Mg3CdTe4 [P-43m], Pb on Cd's site, an ordered alloy by DD-RSH-CAM (remark: spin-orbit coupling matters here, and is left out) => (2+/+) level relative to the valence band maximum 0.57 eV, (2+/+) level's depth below the conduction band minimum 2.78 eV, (+/0) level relative to the valence band maximum 1.11 eV, (+/0) level's depth below the conduction band minimum 2.25 eV